thermal ALD of MoSi2 on Si-terminated hexagonal MoSi2(10-11) from Mo((CH3)3CN)2(N(CH3)2)2, then Si2H6, doses: 10 Pa for 2 s then 100 Pa for 10 s, with 5 s purges by a mean-field microkinetic model on r2SCAN+rVV10//rev-vdW-DF2 (worse than guessing on published processes) (remark: this model missed its lab check; growth from the precursor alone may be false; the model has no sink for the precursor's carbon, so any that stays limits growth; saturation is unsure, as dense layers rebuild the surface; no growth of MoSi2, with solid Si3N4 favoured; that may be false, as this functional puts deposition too far uphill; not yet steady; a gap in growth may be false, as a full layer can jam in the model) → net number of Mo atoms deposited per unit area per cycle at 300 °C 0.00 atoms/nm², net number of Si atoms deposited per unit area per cycle at 300 °C 0.00 atoms/nm²
an O vacancy near the interface of amorphous Al2O3 on ZnO(11-20), 0.6 Å into the ZnO from interface 2, at a site bonded to 1 Al + 3 Zn by TASK (remark: one site in one model; the same calculation in HSE06 missed its lab check) → effective correlation energy U_eff at charge state +1 -0.70 eV
CH3-terminated Si(111) (one CH3 per surface Si atom), F atom (bonded to Si of the surface) of reacted F2 (split into CH3F (with CH3 from the slab, with no bond to the surface) and F (on Si)), coverage = 0.87/nm2 by r2SCAN on r2SCAN+rVV10 geometries (remark: other products may be lower) → atoms-in-molecules (AIM) charge on F in the ground state -0.88 e, Bader charge on F in the core-hole state, including the charge of the hole -0.08 e, ΔN_Bader of the adsorbate (core-hole state minus ground state, overestimates charge transfer) 0.20
β-Si3N4(0001) surface terminated with 6.0 NH2 and 6.0 NH per nm², band of the symmetric N-H stretch of hydrogen-bonded NH2 bonded to Hf and Si (one mode per cell) at the reacting site before the step N-HfCl3* + N2H4 → N-HfCl2(NHNH2)* + HCl (earlier: HfCl4 binds at N-H and loses Cl as HCl), cell area 1.5 nm² by r2SCAN+rVV10 → mean internuclear distance r of the bonds taking part in the stretch 1.021 Å, Cartesian harmonic force constant k coupling the two atoms along their bond 38.2 eV/Å², H-bond length d(H···Cl) 2.29 Å
step Si2H6* → SiH3SiH2* + H* on Cp-precovered CoSi(100) (Co/Si termination, 1.9 Cp nm⁻²), surface cell area 1.56 nm² by rev-vdW-DF2 (remark: this method missed its lab check on clean surfaces' barriers) → reverse E_a relative to isolated adsorbed products 0.67 eV, transition-state level on the energy profile, with the gas-phase reactant as zero -2.14 eV
RuSi [Pm-3m], niobium diffusion by exchange with a vacancy, substitutional on the Ru site, paired with V_Ru by PBEsol on r2SCAN geometries (remark: not checked against measurements; an upper bound; activation energies built on it missed their lab check) → migration barrier in all three dimensions 3.34 eV, maximum saddle-point energy of the dopant-moving jumps, with the lowest dopant–vacancy pair as zero 2.32 eV
wurtzite GaN, point defect W_Ga, charge +2, spin 1/2, about Cs symmetry, nucleus: Ga with 4 N at 1.92 to 2.00 Å, 3.27 Å from the atom with the most spin, mean of 2 alike by HSE06 → ⁶⁹Ga nuclear quadrupole coupling eQV_zz/h 24.6 MHz, asymmetry parameter η 0.28, site spin magnetisation (Voronoi-cell integration) 0.015 electrons, integrated s spin density inside the atomic PAW sphere 0.006 electrons, p-orbital spin population in the atom's PAW sphere 0.010 electrons, d-orbital spin population in the atom's PAW sphere 0.001 electrons
a-In-Zn-O (cation ratio In:Zn = 1:5), O atom (bonded to 1 In and 3 Zn; 3.42 Å from the defect) at an O vacancy (charge +2; the missing O was bonded to 4 Zn; nearest metals Zn at 1.9 Å, Zn at 2.0 Å, Zn at 2.1 Å, Zn at 2.9 Å and Zn at 3.3 Å) by r²SCAN (remark: such values missed their lab check; a learned potential made the glass) → ¹⁷O quadrupolar coupling constant C_Q 2.57 MHz, electric field gradient asymmetry parameter 0.57
Ge(100)-(2×1), with one H on each dimer atom, band of the C-H stretch of CH3 bonded to N (the lower in wavenumber of 2 such; one mode per cell) at the reacting site after the step Ge-H* + Hf(NEtMe)4 → Ge-NEtMe* + HfH(NEtMe)3, 1.3 nm² cell by r2SCAN+rVV10 (remark: not checked against measurements; the product may have lower forms) → infrared intensity per cell for polarization perpendicular to the surface 10 km/mol
borophosphosilicate glass with three B and two P to 14 Si (modelled as Si28B6P4O75), reaction P-O + HBr → P-Br + H-O of one molecule with one P-O bond, at one 1.56 Å bond picked for a low transition state, with the attacked P bonded to 4 O, and the leaving O to 1 B and 1 P at an angle of 110° to the bond, before the molecule comes by r2SCAN+rVV10 (remark: the glass is a bond-switching model) → Bader charge on the attacked P atom 3.74 e, QTAIM charge of the leaving O atom -1.58 e
Y-doped polar orthorhombic HfO2 (Pca2₁) with Y on 6.25% of cation sites and charge-compensating vacancies on 1.56% of O sites, (111) film with ε_xx = ε_yy = -2% in the film plane, one Hf30Y2O63 SQS supercell, homogeneous reversal, former spacer layers carrying the polarization afterwards and former polar layers acting as spacers by r2SCAN+rVV10 → transition-state cell volume normalized per cation site 33.00 Å^3, calculated energy gap (at the transition state) 4.2 eV
C-site O complexed with H in the vicinity of the interface between SiO2 and basal-plane 4H-SiC, at a depth of 4.2 Å in 4H-SiC, measured from interface 1 between its Si face (0001) and SiO2 by TASK (remark: one site in one model; shallow levels aren't counted) → stable charge state q at E_F = E_V (4H-SiC) 1 e, defect charge state with the Fermi level at the conduction band edge of 4H-SiC -1 e
clean W(110), surface W atom (bonded to 10 W, and to C and Co of the adsorbate; level with the adsorbate-free surface's top heavy atom) beside the adsorbed product of the step CCTBA → CO* + C11H10Co2O5* (CCTBA dissociates at its Co-C bond), coverage = 0.88/nm2 by r2SCAN on r2SCAN+rVV10 geometries (remark: the product may have lower forms) → atoms-in-molecules (AIM) charge on W in the ground state 0.33 e, Bader charge on W in the core-hole state, including the charge of the hole -0.30 e
AlSb [F-43m], shear plane (111), shear direction [11-2], remaining stresses zero by r²SCAN → E_strain at shear strain γ = 42% 260.8 meV per atom, E_strain at shear strain γ = 45.5% 289.8 meV per atom
S vacancy decorated with 2 F atoms in the interfacial region of amorphous HfO2 on monolayer WS2, 1.5 Å from interface 1 in monolayer WS2 by r2SCAN+rVV10 (remark: one site in one model; shallow levels aren't counted; includes a wider rearrangement of the stack) → stable charge state with the Fermi level at the VBM of monolayer WS2 0.00 e, most stable charge state for E_F at the CBM of single-layer WS2 -2 e
θ-Al2O3, H_i–N_O center, charge 0, at a 3-fold site of O, Cs symmetry, local vibrational mode: the 2nd highest of 2, a bend or wag of H across its bond to N by r²SCAN (remark: may lie within the host's longitudinal optical band) → Δω_harm (¹⁴N → ¹⁵N at the defect N) -4.7 cm^-1
aqueous In(OH)2(H2O)-SbH2 + HBr reaction (In–Sb cleavage, InSb cluster model), 3 more waters included explicitly, 1 mol dm⁻³ etchant with its components already associated, metal first takes up the new ligand by ωB97M-V/SMD//B3LYP-D4 (remark: this method missed its lab check; includes the metal's uptake of water; the metal may hold too few waters) → free energy of the pre-reaction complex with respect to the isolated reactants at 25 °C -60.1 kJ mol⁻¹, ΔG of the first intermediate (bond unbroken, new non-aqua ligand on the metal) vs. separated reactants at 25 °C -73.9 kJ mol⁻¹, G(TS2) − G(separated reactants) for H transfer at 25 °C 59.2 kJ mol⁻¹, Gibbs energy of the 2nd intermediate with respect to the infinitely separated reactants at 25 °C (bond retained, new group other than water coordinated to the metal) -0.3 kJ mol⁻¹, free energy at 25 °C of the third activated complex (cleavage of the In-Sb bond) with the separated reactants taken as zero 17.6 kJ mol⁻¹, Gibbs free energy change from the separated reactants to the product complex at 25 °C -14.2 kJ mol⁻¹
single W adatom on Ta(110) with Pb in a quarter of its top layer by transition-state theory on r2SCAN+rVV10 (remark: not checked against measurements; a lower route may have been missed; the adatom is metastable, as it's lower once it enters or rearranges the surface; the added element's arrangement is assumed) → Γ_hop per path in the easiest direction at 25 °C 2.8e-14 s⁻¹, Γ_hop per path in the easiest direction at 100 °C 4.7e-09 s⁻¹, Γ_hop per path in the easiest direction at 250 °C 0.0042 s⁻¹, Γ_hop per path in the easiest direction at 400 °C 8.2 s⁻¹
the gas-phase protolysis Ru(MeCp)2 + HCOOH → Ru(HCOO)(MeCp) + MeCpH, MeCpH: 1-methylcyclopentadiene by ωB97X-D3(BJ) → Ru–C bond distance (reacting bond, first reactant) 2.16 Å, MBO(Ru–C) for the reacting bond in the first reactant 2.42, Hirshfeld atomic charge on ruthenium in reactant 1 0.30 e, H–O bond length (reacting bond, second reactant) 0.97 Å, Mayer bond index for the H-O bond that reacts in the second reactant 0.95
ZrB2 [P6/mmm], Ta migration by the interstitial mechanism by RPBE on r2SCAN geometries (remark: not checked against measurements; may not be converged with the cell's size) → formation energy of the highest transition state for Ta migration, referenced to bulk Ta 14.42 eV
amorphous CaMgSi2O6, reaction Ca-O + NH3 → Ca-NH2 + H-O of one molecule with one Ca-O bond, at one 2.41 Å bond picked as typical, with the attacked Ca bonded to 7 O, and the leaving O to 1 Si and 3 Ca at angles of 98°, 101° and 161° to the bond by r2SCAN+rVV10 (remark: barely checked against measurements; a learned potential made the glass; other bonds change too; probably about 0.2 eV too low, to judge by coupled cluster on molecules; the search is unsure in glasses with a metal; the attacked bond doesn't fully break; includes a lasting rearrangement of the glass) → transition state energy E_TS (referenced to the free gas and pristine glass) 1.34 eV
amorphous In-Zn oxide (In:Zn = 5:1), O atom (bonded to 3 In; to 4 In without the defect; 3.72 Å from the defect) at interstitial H (charge -1; as H on metal; nearest metals In at 1.8 Å, In at 2.3 Å, In at 2.4 Å, In at 3.6 Å and In at 3.7 Å) by LAK on r2SCAN geometries (remark: such values missed their lab check; a learned potential made the glass; usually not the lowest form at this charge; includes a lasting rearrangement of the glass) → ¹⁷O quadrupolar coupling constant C_Q 3.48 MHz
amorphous InGaZnO_x (In/Ga/Zn molar ratio 1/2/1), metal with the most spin at an O vacancy holding one H (charge 0; with one electron trapped on metals) by LAK on r2SCAN geometries (remark: not checked against measurements; a learned potential made the glass; the isotropic part lacks core polarization; such forms are almost never the stable ones; some sites may ionize in a larger cell) → isotropic hyperfine coupling constant of ¹¹⁵In, mean over 10 sites where the atom is In 4839 MHz, ¹¹⁵In isotropic hyperfine constant A_iso (lowest of the 10 sites at which that atom is In) 2115 MHz, ¹¹⁵In isotropic hyperfine parameter a_iso (upper end of the range over 10 sites where that metal is In) 8607 MHz, ¹¹⁵In isotropic hyperfine constant a_iso, 1σ over 10 sites where that metal is In 2431 MHz
Ar at the Σ13 (510)[001] STGB in bcc Mo, Mo substitutional site, 0.8 Å off the boundary plane, 1 solute/0.76 nm² by r²SCAN (remark: this method missed its lab check; the solute relaxes over 1 Å off that site) → dopant or impurity segregation energy, bulk Mo substitutional site as zero (negative if trapped) -2.50 eV